formula & symmetry & system & method & remark & result \\
\hline
Ca$_2$FeIrO$_6$ & C2/m, no. 12 & Sn$_{\mathrm{Ir}}$ defect, 1/4 substitution & PBEsol & not the ground state & density of states within about 0.4 eV of the Fermi energy 0.529 states/eV per atom; electron spin polarization in an energy window around E$_F$ -41.33 %; total spin moment per cell 10.96 μB; largest atomic spin magnetic moment 1.926 μB \\
HfZrTi$_2$Fe$_4$Ir$_4$Ga$_4$ & I$\bar{4}$2m, no. 121 & - & TPSS & - & density of states within about 0.4 eV of the Fermi energy 0.322 states/eV per atom \\
Hf$_3$Ti$_2$VN$_6$ & P3m1, no. 156 & Mo$_{\mathrm{V}}$ defect, 1/4 substitution & PBEsol & - & density of states within about 0.4 eV of the Fermi energy 0.396 states/eV per atom \\
MnFe$_4$Ge$_3$ & Im$\bar{3}$m, no. 229 & - & r2SCAN & - & density of states within about 0.4 eV of the Fermi energy 0.774 states/eV per atom; electron spin polarization in an energy window around E$_F$ -48.33 %; largest atomic spin magnetic moment 3.062 μB \\
Hf$_2$ZrTiN$_4$ & P4/mmm, no. 123 & - & optB86b-vdW+U & - & density of states within about 0.4 eV of the Fermi energy 0.377 states/eV per atom \\
HfPdNiAl & P$\bar{3}$m1, no. 164 & - & MGGAC & - & density of states within about 0.4 eV of the Fermi energy 0.496 states/eV per atom \\
CeZnPO & R$\bar{3}$m, no. 166 & - & r2SCAN & - & density of states within about 0.4 eV of the Fermi energy 0.434 states/eV per atom; electron spin polarization in an energy window around E$_F$ 88.00 %; largest atomic spin magnetic moment 0.929 μB \\
TiAl$_2$ & P6$_3$/mmc, no. 194 & Mn$_{\mathrm{Ti}}$ defect, 1/12 substitution & r2SCAN & - & density of states within about 0.4 eV of the Fermi energy 0.413 states/eV per atom; electron spin polarization in an energy window around E$_F$ 3.20 %; total spin moment per cell 2.114 μB; largest atomic spin magnetic moment 3.847 μB \\
ScCoGa$_3$ & Pm$\bar{3}$m, no. 221 & neutral Sc$_{\mathrm{Ga}}$ defect (14-fold site), 30-atom supercell & r2SCAN-L & - & density of states within about 0.4 eV of the Fermi energy 0.574 states/eV per atom \\
Zr$_2$PtNiGe$_4$ & Pm, no. 6 & - & r2SCAN & - & density of states within about 0.4 eV of the Fermi energy 0.418 states/eV per atom \\
CmSe$_2$ & P4/nmm, no. 129 & As$_{\mathrm{Se}}$ defect (8-fold site), 1/16 substitution & PBEsol & - & density of states within about 0.4 eV of the Fermi energy 0.194 states/eV per atom; largest atomic spin magnetic moment 6.663 μB \\
rocksalt InAs & Fm$\bar{3}$m, no. 225 & Si$_{\mathrm{As}}$ defect, doped with 12.5% silicon & r2SCAN & - & density of states within about 0.4 eV of the Fermi energy 0.485 states/eV per atom \\
AgPd$_3$Au$_2$Sn$_8$ & Pm, no. 6 & - & PBEsol & - & density of states within about 0.4 eV of the Fermi energy 0.367 states/eV per atom; mixing enthalpy with respect to R$\bar{3}$m Pd$_2$AuSn$_4$ and R$\bar{3}$m Ag$_2$AuSn$_4$ 4.256 meV/atom \\
U$_3$Ru$_2$RhSn$_3$ & P$\bar{6}$, no. 174 & - & PBEsol & - & density of states within about 0.4 eV of the Fermi energy 1.874 states/eV per atom; electron spin polarization in an energy window around E$_F$ 68.15 %; largest atomic spin magnetic moment 1.552 μB; mixing enthalpy with respect to P31m URuSn and P31m URhSn 1.976 meV/atom \\
Ca3Pd2Ag7 & R-3m & Co substituting for Pd, 16.7% Co & PBEsol & - & density of states within about 0.4 eV of the Fermi energy 0.492 states/eV per atom; electron spin polarization in an energy window around E$_F$ -18.07 %; total spin moment per cell 1.536 μB; largest atomic spin magnetic moment 1.655 μB \\
Sc5Sb4Bi & Immm & - & WC & - & density of states within about 0.4 eV of the Fermi energy 0.218 states/eV per atom \\
W$_2$N$_3$ & Cm, no. 8 & - & HSE06 & doubtful: the average over energy may be far from the value at the Fermi level itself, and can even change the other way & density of states within about 0.4 eV of the Fermi energy 0.044 states/eV per atom \\
YPt2B2C & I4/mmm & N substituting for C, 11.1% N & r2SCAN & - & density of states within about 0.4 eV of the Fermi energy 0.293 states/eV per atom \\
(010)-oriented Ti$_2$Pd$_3$ surface & Cmcm, no. 63 & film thickness 4.7 Å & r2SCAN & - & density of states within about 0.4 eV of the Fermi energy 0.922 states/eV per atom \\
Ba$_3$ZrCr$_2$O$_9$ & P$\bar{3}$m1, no. 164 & neutral V$_{\mathrm{O}}$ defect (next to 2 Cr), 30-atom supercell & PBEsol & - & density of states within about 0.4 eV of the Fermi energy 0.345 states/eV per atom; electron spin polarization in an energy window around E$_F$ 98.45 %; total spin moment per cell 10 μB; largest atomic spin magnetic moment 1.979 μB \\
BaMnRhP₂ & #119 & neutral P-on-Mn antisite defect (PMn), periodic cell with 25 atoms & r2SCAN & - & density of states within about 0.4 eV of the Fermi energy 0.523 states/eV per atom \\
LiYbS$_2$ & R$\bar{3}$m, no. 166 & Cl$_{\mathrm{S}}$ defect, 1/14 substitution & PBEsol & - & density of states within about 0.4 eV of the Fermi energy 3.173 states/eV per atom \\
D019 Ti$_3$Sn & - & Au$_{\mathrm{Sn}}$ defect, 1/6 substitution & r2SCAN+SOC & - & density of states within about 0.4 eV of the Fermi energy 1.089 states/eV per atom \\
Sr$_3$Zn$_8$Ga$_3$ & P$\bar{1}$, no. 2 & - & HSE06 & - & density of states within about 0.4 eV of the Fermi energy 0.344 states/eV per atom \\
HfIrAl$_5$ & P4/mmm, no. 123 & Nb$_{\mathrm{Hf}}$ defect, 1/4 substitution & r2SCAN+SOC & - & density of states within about 0.4 eV of the Fermi energy 0.343 states/eV per atom \\
Pt2Si & P-62m & Ni substituting for Pt (11-fold site), 8.33% Ni & r2SCAN+SOC & - & density of states within about 0.4 eV of the Fermi energy 0.208 states/eV per atom \\
Mo$_3$VSe$_8$ & Pmm2, no. 25 & neutral v$_{\mathrm{Se}}$ defect (site 2 of 4), 24-atom supercell & LDA & - & density of states within about 0.4 eV of the Fermi energy 0.340 states/eV per atom; total spin moment per cell 0.000 μB; largest atomic spin magnetic moment 0.000 μB \\
Ti$_3$Pd$_2$Al$_2$ & R$\bar{3}$m, no. 166 & neutral V$_{\mathrm{Ti}}$ defect (next to 6 Al, 6 Pd and 2 Ti), 28-atom supercell & r2SCAN+D3(BJ)-ATM & - & density of states within about 0.4 eV of the Fermi energy 0.517 states/eV per atom; electron spin polarization in an energy window around E$_F$ 20.74 %; total spin moment per cell 13.57 μB; largest atomic spin magnetic moment 1.264 μB \\
Hf2Ru6C & Fm-3m & N substituting for C, 1 in 4 & HSE06 & - & density of states within about 0.4 eV of the Fermi energy 0.542 states/eV per atom \\
Ca$_3$Ni$_4$Cu$_4$ & I$\bar{4}$2m, no. 121 & - & OFR2 & - & density of states within about 0.4 eV of the Fermi energy 0.705 states/eV per atom \\
Sc6PtTe2 & P31m & neutral Pt-on-Sc antisite (11-fold site), 27-atom cell & HSE12s & - & density of states within about 0.4 eV of the Fermi energy 0.665 states/eV per atom \\
CaYRh$_4$Ge$_4$ & Cmmm, no. 65 & Ir$_{\mathrm{Rh}}$ defect, 1/12 substitution & vdW-DF & - & density of states within about 0.4 eV of the Fermi energy 0.455 states/eV per atom \\